Simulation summary

monoclinic SrCaPb2Te4 (strontium calcium lead telluride) in P2/m, #10, Pb_i⁰ defect, periodic cell with 32 atoms
functional: rev-vdW-DF2
calculated width of the largest electronic gap close to E_F: 0.568 eV
calculated ε(lowest unoccupied) − ε(highest occupied): 0.568 eV

LiNbO3-type GeO3Zn in R3c, #161, P_O defect, 1-in-24 replacement
functional: HSE06
calculated width of the largest electronic gap close to E_F: 1.899 eV
calculated ε(lowest unoccupied) − ε(highest occupied): 1.899 eV
net spin magnetization integrated over the cell: 1 μ_B
largest atomic spin magnetic moment: 0.396 μ_B

monoclinic LiAgBi2Se4 (lithium silver bismuth selenide) in P2/m, #10, Ag_Bi⁰ defect (site 1 of 2), periodic cell with 32 atoms
functional: r²SCAN
calculated width of the largest electronic gap close to E_F: 0.985 eV
calculated ε(lowest unoccupied) − ε(highest occupied): 0.000 eV

Ga6Al2P7Sb in P1
functional: HSE06
calculated width of the largest electronic gap close to E_F: 1.505 eV
calculated ε(lowest unoccupied) − ε(highest occupied): 1.505 eV

triclinic ordered Sn0.2Ge0.4Si0.4 in P-1, #2, Al_Sn defect, 1-in-6 replacement
functional: mBJ
calculated width of the largest electronic gap close to E_F: 0.598 eV
calculated ε(lowest unoccupied) − ε(highest occupied): 0.000 eV

triclinic As2In6PSb3 in P1, #1, Ga_In defect (site 5 of 6), 1-in-12 replacement
functional: B1WC
calculated width of the largest electronic gap close to E_F: 0.311 eV
calculated ε(lowest unoccupied) − ε(highest occupied): 0.311 eV

tetragonal Ag2InAlTe4 (silver indium aluminum telluride) in I-4, #82, Au_Ag defect (site 1 of 2), 1-in-10 replacement
functional: MS1
calculated width of the largest electronic gap close to E_F: 0.745 eV
calculated ε(lowest unoccupied) − ε(highest occupied): 0.745 eV

monoclinic GePdSe3 in C2/m, #12, I_Se defect (site 1 of 3), 1-in-18 replacement
functional: PBEsol
calculated width of the largest electronic gap close to E_F: 0.608 eV
calculated ε(lowest unoccupied) − ε(highest occupied): 0.000 eV